DFT results

amorphous Hf51Ba28Ti21 oxide
functional: r2SCAN+rVV10
remark: a learned potential made the glass; this method failed its lab check; its conductivities tend to be low
Allen–Feldman κ at 100 K: 0.332 W m-1 K-1
Allen–Feldman κ at 150 K: 0.438 W m-1 K-1
Allen–Feldman κ at 200 K: 0.518 W m-1 K-1
Allen–Feldman κ at 250 K: 0.577 W m-1 K-1
Allen–Feldman κ at 400 K: 0.672 W m-1 K-1
Allen–Feldman κ at 500 K: 0.701 W m-1 K-1

a-Ge<sub>47</sub>Sb<sub>19</sub>Se<sub>34</sub>
functional: r2SCAN+rVV10
remark: a learned potential made the glass; this method failed its lab check; its conductivities tend to be low
Allen–Feldman κ at 600 K: 0.194 W m-1 K-1

a-Si<sub>30</sub>N<sub>38</sub>H<sub>32</sub> (2.522 g/cm3)
functional: r2SCAN+rVV10
remark: a learned potential made the glass
high-frequency dielectric constant: 3.92
ε<sub>static</sub>: 7.68

amorphous As39Si29Te32
functional: r2SCAN+rVV10
remark: a learned potential made the glass
density: 4.394 g/cm3
elastic modulus: 27.755 GPa
mean coordination number ⟨r⟩: 2.993
average nearest-neighbor bond length: 2.490 Å
E<sub>form</sub>: 0.051 eV per atom